DFT results

formula  symmetry  system  theory  remark  result
CaMg$_3$CuSe$_5$  Imm2, No. 44  -  LDA  doubtful: it includes the strain energy of another functional's geometry  formation energy -1.12 eV/atom
ordered InAs$_{0.2}$Sb$_{0.8}$  I$\bar{4}$, No. 82  (100) surface plane, d$_{slab}$ = 20.3 Å  r2SCAN+D4  -  surface energy 0.72 J m⁻²
VMn2Zn  P4/mmm  -  r2SCAN  doubtful  cell parameter a 3.098 Å; c-axis length 5.826 Å
ZrTi$_3$NbN$_5$  R3m, No. 160  neutral Nb-on-Ti antisite defect (Nb$_\text{Ti}$) (site 1 of 3), vs. pure elements, 40 atoms/cell  PET-MAD-S 1.6 (machine-learned potential)  doubtful: the cells may differ in a second way, such as a distortion that only some of them made, so their differences needn't come from the stated change  E$_{form}$ 1.55 eV
Ca$_2$PtAu  P4/mmm, No. 123  (110) surface plane, d$_{slab}$ = 5.0 Å  r2SCAN+SOC  -  WF 2.66 eV
TiPd  P21/m  (010) surface, 13.6 Å film  LDA  -  density of states within about 0.2 eV of the Fermi energy 1.335 states/eV per atom
CaPdAgSi$_2$  -  (100)-oriented slab, approximately 10 Å thick, with Au on the outermost Ag sites  HSE06  -  calculated band gap E$_g$ 0.00 eV
RuCu3Al6  P3m1  Pb substituting for Al (site 1 of 6), 1 in 18  OFR2  -  density of states within about 0.4 eV of the Fermi energy 0.224 states/eV per atom